First-principles data

Calculations on MoTaS4 (space group P-6m2) with optB88-vdW yield a density of states within about 0.4 eV of the Fermi energy of 0.336 states/eV per atom.